{"compound": "orthorhombic In3 O7 V1", "space_group": "Cmcm", "method": "G0W0 with spin-orbit coupling", "calculated band gap [eV]": 2.74}
{"compound": "rhombohedral O3 Rh2", "space_group": "R-3c", "method": "an optimally tuned hybrid with spin-orbit coupling", "calculated band gap [eV]": 1.50, "lab value": "band gap = 1.4 eV (I)"}
{"compound": "tetragonal Si2 Sm2 Tm1", "space_group": "P4/mbm", "method": "DFT-r2SCAN", "remark": "4f levels left out", "calculated band gap [eV]": 0.00}
{"compound": "monoclinic Au1 Ga1 Mg2", "space_group": "P21/m", "method": "DFT-r2SCAN", "calculated band gap [eV]": 0.00}
{"compound": "monoclinic O4 Sb2 Sr1", "space_group": "C2/m", "method": "DFT-HSE06", "calculated band gap [eV]": 3.94}
{"compound": "Li2MgSiSe4", "space_group": "Pmn21", "method": "DFT-HSE06", "calculated band gap [eV]": 3.48}
{"compound": "beta-Li2TiO3", "method": "DFT-HSE06", "calculated band gap [eV]": 4.86}
{"compound": "monoclinic Al2 Na7 Sb5", "space_group": "P21/m", "method": "G0W0 with spin-orbit coupling", "calculated band gap [eV]": 1.06}
{"compound": "tetragonal Al4 Ge1 Sb2 Te1", "space_group": "I-42m", "method": "DFT-HSE06", "calculated band gap [eV]": 1.58}
{"compound": "Sc3Os2Tl", "space_group": "P-3m1", "method": "DFT-r2SCAN", "calculated band gap [eV]": 0.00}
{"compound": "monoclinic Ba1 In2 P2", "space_group": "P21/m", "method": "DFT-HSE06", "calculated band gap [eV]": 0.91}
{"compound": "orthorhombic As4 Cd2 Pb1", "space_group": "Pnma", "method": "DFT-HSE06", "calculated band gap [eV]": 0.11}